* Ge(001)-(2×1):H, reaction BH3(g) + H* → BH2* + H2(g) (exchange with a surface group; the two bonds swap partners) at a surface Sn atom next to Ge, 2.56 nm² surface cell: r2SCAN+rVV10 zero-point correction to the adsorption energy before reaction 0.13 eV, zero-point correction to the reaction energy (from the separated reactants to the separated products) -0.07 eV
* bare α-quartz SiO2(0001), closed by siloxane bridges, reaction NH3 → NH2* + H* (dissociative adsorption), 1.44 nm² cell: r2SCAN+rVV10 zero-point correction to the adsorption energy before reaction 0.12 eV